Calculated properties

Within r²SCAN, SrPt2Sn2 (P2_1/m) is found to have a formation energy per atom of -0.86 eV atom⁻¹. WNi14Al (P4/mmm) was studied in r²SCAN, where its formation energy per atom equals -0.10 eV atom⁻¹. PbCuPdF6 (C2) was studied in r2SCAN+U, where its formation energy per atom equals -1.89 eV atom⁻¹. Ba6BiSb2P (P2_1/c) was studied in r2SCAN+rVV10, where its formation energy per atom equals -1.20 eV atom⁻¹. Ho6Zn23 (Fm-3m) was studied in r²SCAN, where its formation energy per atom equals -0.36 eV atom⁻¹. Within r²SCAN, Hf2VAuN (P4/mmm) is found to have a formation energy per atom of -1.02 eV atom⁻¹. Within r²SCAN, Fe2NiIr6 (P4_2/mnm) is found to have a formation energy per atom of -0.06 eV atom⁻¹. Within r²SCAN, Ba2Ni2Ga (C2/c) is found to have a formation energy per atom of -0.13 eV atom⁻¹. Within r²SCAN, Ti2CrNi9 (P4/mmm) is found to have a formation energy per atom of -0.28 eV atom⁻¹. Co3Si7 (Im-3m) was studied in r²SCAN, where its formation energy per atom equals -0.24 eV atom⁻¹. Within r2SCAN+rVV10, PbEuI4 (C2/m) is found to have a formation energy per atom of -1.29 eV atom⁻¹. Within r²SCAN, TiV2Cr2 (Cmcm) is found to have a formation energy per atom of 0.06 eV atom⁻¹. PbSb4S7 (P2_1/m) was studied in r2SCAN+rVV10, where its formation energy per atom equals -0.38 eV atom⁻¹. Sr3Ac2UN6 (C2/m) was studied in r²SCAN, where its formation energy per atom equals -1.29 eV atom⁻¹. Within r2SCAN+rVV10, CsPmGeBr6 (P312) is found to have a formation energy per atom of -1.58 eV atom⁻¹. Mg2CrWO6 (P1) was studied in r2SCAN+U, where its formation energy per atom equals -2.54 eV atom⁻¹.